cubic SrCa6MgPd2 (space group Fm-3m) by PBEsol => magnetic moment 0.00 Bohr magnetons per atom